Task: estimate the DFT (r2SCAN) result for SrLaNSe (space group #29).
Answer: E_form -1.86 eV/atom

Task: estimate the DFT (r2SCAN) result for a Cd substitutional on Sc (CdSc) in orthorhombic perovskite scandium aluminate (sublattice concentration 1/8).
Answer: M_tot per cell 1 μ_B and maximum atom-resolved spin moment 0.156 μ_B

Q: What does PET-OMat-S+D3(BJ) (machine-learned potential) give for a Bi substitutional on Mg (BiMg) (site 2 of 2) in magnesium orthosilicate (space group #164) (sublattice concentration 1/12)?
A: The ΔE_sub is 6.98 eV.

Task: estimate the hybrid DFT (HSE06) result for the Sn2MnTe4(100) surface (space group #12) (20.3 Å thick) (remark: doubtful: it includes the strain energy of another functional's geometry).
Answer: surface formation energy 0.27 J/m2